Computed values

* indium phosphide InP, Mn dopant on an In site (Mn_{In}), charge -1, spin 5/2, about Td symmetry, nucleus: In with 4 P at 2.55 to 2.56 Å, 7.22 Å from the atom with the most spin, mean of 12 alike: PBEsol on HSE06 geometries net spin within the atom's Voronoi cell 0.000 electrons
* wurtzite GaN [P63mc], Mo on Ga's site, charge +1, spin 1, about C3v symmetry, nucleus: Ga with 4 N at 1.93 to 1.98 Å, 3.24 Å from the atom with the most spin, mean of 6 alike: DD-PBE0 on HSE06 geometries nuclear quadrupole coupling constant (NQCC) of gallium-69 13.5 MHz, net spin within the atom's Voronoi cell 0.012 electrons
* short-circuited Al(001)/BaTiO3(001)/Al(001) capacitor with a tetragonal P4mm film, 16 cation planes thick, ending in TiO2 below and BaO above, fcc Al strained to fit the film, started as one domain, polarized toward the top interface, polarity named as it started, planes counted from the interface that the polarization points away from: r2SCAN+rVV10 (remark: not checked against measurements; the film split into two opposed domains, so its polarization and field are only means; an electrode reconstructed) Bader charge averaged over the cations in cation plane 1 2.02 e, Bader charge averaged over the cations in cation plane 2 1.56 e, Bader charge averaged over the cations in cation plane 3 2.26 e, Bader charge averaged over the cations in cation plane 4 1.56 e, Bader charge averaged over the cations in cation plane 5 2.27 e, Bader charge averaged over the cations in cation plane 6 1.56 e
* SiH3Cl on TaSi2(10-12) with Si termination and an Br precoverage of 7.9 per nm², supercell area of 1.53 nm²: r2SCAN+rVV10//rev-vdW-DF2 (remark: the same calculation in rev-vdW-DF2 missed its lab check on clean surfaces; the surface itself rearranges; an adsorbed state may be short-lived; the layer has a lower arrangement that the search missed; may include a further rebuilding of the surface) surface binding energy of the adsorbate, Eb (negative if bound) -0.27 eV